* isolated slab with 8 metal-atom layers built from bulk P21/c Hf0.5Zr0.5O2 in the (110) orientation, alternating Hf and Zr planes, 1 NH3 adsorbed per 38 Å² cell on each surface: LDA on r2SCAN+rVV10 geometries (remark: not checked against measurements; sensitive to the arrangement of H) absolute vacuum-level difference between the two surfaces 0.15 eV
* unsupported (010) nanosheet comprising 6 cationic layers of antipolar Pbca-ZrO2, top and bottom surfaces each with 2 HF added per 51 Å², Miller indices of the 10.1 × 5.3 × 5.1 Å cell: r2SCAN+rVV10 (remark: not checked against measurements; sensitive to the arrangement of H) absolute vacuum-level difference between the two surfaces 0.01 eV